PtS₄Zr (P2/m) was studied in PBE+D3(BJ), where its electron effective mass m* equals 0.45 m_e.
BN (F-43m) was studied in r2SCAN+D3(BJ), where its electron effective mass m* equals 0.37 m_e.
MgO₆Zn₅ (Cm) (-2% uniaxial strain along [100]) was studied in PBEsol, where its electron effective mass m* equals 0.18 m_e.
Within LDA, GaIn₂P₃ (Cm) (-0.5% biaxial strain in the (001) plane) is found to have an electron effective mass m* of 0.07 m_e.